Computed values

Formula & Symmetry & System & Theory & Remark & Result \\
\hline
NpOs2Si2 & I4/mmm, tetragonal & (100) face, 4.1 Å thick & DFT-LDA & - & average DOS within approximately ±0.2 eV of the Fermi level 1.904 states/eV per atom; electron spin polarization in an energy window around E_F 70.75 %; maximum local spin moment 2.536 μB \\
Pt3Cu2 & P-3m1, trigonal & (10-10) face, 4.7 Å thick & r2SCAN meta-GGA & - & average DOS within approximately ±0.2 eV of the Fermi level 0.952 states/eV per atom \\
VWGe4 & C2/m, monoclinic & (110) face, 6.1 Å thick & DFT-LDA & - & average DOS within approximately ±0.2 eV of the Fermi level 0.556 states/eV per atom \\
Ca4Au2Ge & R-3m, rhombohedral & (10-11) face, 12.9 Å thick & r2SCAN meta-GGA & - & average DOS within approximately ±0.2 eV of the Fermi level 0.409 states/eV per atom \\
BaAgSn & P4/nmm & (100) surface, 4.9 Å film & PBEsol+SOC & doubtful & average DOS within approximately ±0.2 eV of the Fermi level 0.594 states/eV per atom \\
MgNbPt2 & P4/mmm, tetragonal & - & HSE06 hybrid DFT & - & average DOS within approximately ±0.2 eV of the Fermi level 0.287 states/eV per atom \\
Al2C & P-3m1, trigonal & (11-20) face, 7.7 Å thick & DFT (PBEsol) & - & average DOS within approximately ±0.2 eV of the Fermi level 0.185 states/eV per atom \\
Ti2CoGa3 & P6_3/mmc, hexagonal & (10-10) face, 8.7 Å thick & DFT-LDA & - & average DOS within approximately ±0.2 eV of the Fermi level 1.168 states/eV per atom; electron spin polarization in an energy window around E_F -0.42 %; maximum local spin moment 0.241 μB \\
BaPtAuBiSb & P21/m & (010) surface, 9.6 Å film & r2SCAN+D3(BJ)+SOC & - & average DOS within approximately ±0.2 eV of the Fermi level 0.412 states/eV per atom \\
HfNb4N5 & I4/m & (100) surface, 10.5 Å film & r2SCAN meta-GGA & - & average DOS within approximately ±0.2 eV of the Fermi level 0.355 states/eV per atom \\
MgSc2Ir & P4/mmm, tetragonal & - & DFT (PBEsol) & - & average DOS within approximately ±0.2 eV of the Fermi level 0.627 states/eV per atom \\
LaNb2O6 & C2/m & (110) surface, 3.7 Å film & DFT (PBEsol) & - & average DOS within approximately ±0.2 eV of the Fermi level 0.445 states/eV per atom \\